DFT results

bixbyite yttria, interstitial Co (Co<sub>i</sub>) diffusion, path: the lowest for long-range travel, charge +1 by GGA-PBEsol (remark: the supercell may bias an open shell's anisotropy; not checked against measurements) → lowest slope of migration energy vs. tensile biaxial strain in the (001) plane among hop orientations -42 meV/%, dE_m/dε for in-plane biaxial strain, (001) plane (ε > 0 in tension, max. over orientations) 14 meV/%, (∂E<sub>m</sub>/∂ε)_min over orientations, uniaxial stress along [110], tension positive -56 meV/%, (∂E<sub>m</sub>/∂ε)_max over orientations, uniaxial stress along [110], tension positive 55 meV/%
fluorite calcium fluoride, interstitial Cr (Cr<sub>i</sub>) diffusion, path: the lowest for long-range travel, charge +3 by r²SCAN (remark: the supercell may bias an open shell's anisotropy; not checked against measurements) → lowest slope of migration energy vs. tensile biaxial strain in the (001) plane among hop orientations -80 meV/%, dE_m/dε for in-plane biaxial strain, (001) plane (ε > 0 in tension, max. over orientations) 2 meV/%, (∂E<sub>m</sub>/∂ε)_min over orientations, uniaxial stress along [110], tension positive -96 meV/%, (∂E<sub>m</sub>/∂ε)_max over orientations, uniaxial stress along [110], tension positive 59 meV/%